We ran r²SCAN on a neutral In-on-Au antisite (next to 5 Au, 4 In and 1 Sn) in Au6In2Sn (C2/m) (27-atom cell) and found that its electronic density of states near the Fermi level (within about 0.4 eV) is 0.311 states/eV per atom.
When the (010) surface plane of CsBr3 (Pnma) (slab thickness = 13.1 Å) is calculated with LDA (remark: doubtful: it includes the strain energy of another functional's geometry), the E_surf is 0.1 J/m².
We ran AM05 on RuFeSi (Cmcm) (remark: doubtful: it includes the strain energy of another functional's geometry) and found that its E_form is -0.4 eV atom⁻¹.
When the N(O) defect (5-fold site) in Ca6TiO8 (Fm-3m) (N doping level: 12.5%) is calculated with HSE06 (remark: doubtful: the cells may be in different spin or electronic states, so their differences needn't come from the stated change), the calculated widest gap in the density of states around EF is 1.740 eV and the calculated energy separation between the highest filled and lowest empty states is 1.712 eV.
When the La(Y) defect (next to 6 S) in Y3SeS2 (P-3m1) (1/12 substitution) is calculated with LDA, the electronic density of states near the Fermi level (within about 0.4 eV) is 0.465 states/eV per atom.
We ran BLYP on the (10-10) surface of Rb2NaP (P63/mmc) (13.7 Å film) and found that its ionization potential (IP) is 1.2 eV.
We ran vdW-DF-cx on the neutral B(i) defect in Al3B5N5P3 (Cm) (32-atom simulation cell) and found that its calculated widest gap in the density of states around EF is 1.166 eV and its calculated energy separation between the highest filled and lowest empty states is 0.000 eV.
When the (10-10) surface of In2AlAs3 (P-3m1) (10.2 Å film) is calculated with HSE06, the electronic density of states near the Fermi level (within about 0.2 eV) is 0.248 states/eV per atom.
We ran CHGNet 0.3.0+D3(BJ) (machine-learned potential) on Rb2VF2Cl4 (C2/m) and found that its lowest zone-centre optic mode frequency (negative when imaginary) is 33.30 cm⁻¹.
We ran HSE06 on BiAs3Se6 (P21/m) and found that its calculated E_gap is 1.0 eV.
We ran TASK on the (100) surface plane of WCrB (Immm) (slab thickness = 4.6 Å) and found that its WF is 4.1 eV.
We ran EV93 on the neutral V(N) defect (site 1 of 2) in Hf3NbMo2N6 (R3) (48-atom simulation cell) and found that its electronic density of states near the Fermi level (within about 0.4 eV) is 0.322 states/eV per atom.
We ran HSE06 on the (001) surface plane of SrZnCl4 (I41/a) (slab thickness = 3.6 Å) and found that its calculated E_gap is 6.0 eV.
We ran r2SCAN+SOC on the neutral V(Ca) defect in BaCaGa2Si2 (P63/mmc) (36-atom simulation cell) and found that its electronic density of states near the Fermi level (within about 0.4 eV) is 0.321 states/eV per atom.
When bismuth substituting for iridium in L10 NbIr (1 in 16) is calculated with r2SCAN+SOC (remark: doubtful: it includes the strain energy of another functional's geometry), the substitutional energy is 2.1 eV.
We ran r2SCAN+rVV10 on Ba substituting for Sr (10-fold site) in Sr4OCl6 (P63mc) (1 in 16) and found that its substitutional energy is -0.1 eV.
We ran HSE06 on WNi2Cu (P4/mmm) and found that its electronic density of states near the Fermi level (within about 0.2 eV) is 0.363 states/eV per atom and its ⟨vF⟩ is 6.763 10⁵ m/s.
When Ca2CoC2N2 (Ibam) is calculated with optB86b-vdW, the electronic density of states near the Fermi level (within about 0.4 eV) is 0.296 states/eV per atom.
When NiSO (P4/nmm) is calculated with OFR2, the electronic density of states near the Fermi level (within about 0.4 eV) is 0.798 states/eV per atom.
When Ru3WNi2Cu2Al8 (Fmmm) is calculated with HISS+SOC, the electronic density of states near the Fermi level (within about 0.4 eV) is 0.285 states/eV per atom.
When the Ca(Mo) defect in BaMoO4 (C2/c) (1/4 substitution) is calculated with LDA (remark: doubtful: it includes the strain energy of another functional's geometry), the substitutional energy is 8.6 eV.
When the neutral V(As) defect in Zr4Sb2AsP (P-3m1) (32-atom simulation cell) is calculated with r²SCAN, the electronic density of states near the Fermi level (within about 0.4 eV) is 0.455 states/eV per atom.
We ran r2SCAN+rVV10 on the Co(Fe) defect in LiFeAl2O6 (C2/m) (1/5 substitution) (remark: not the ground state; doubtful: the cell isn't fully relaxed) and found that its substitutional energy is 1.7 eV.
When the Pb(In) defect (next to 4 P) in AgIn3P2Se2 (P-4m2) (1/12 substitution) is calculated with PBEsol, the substitutional energy is 1.4 eV.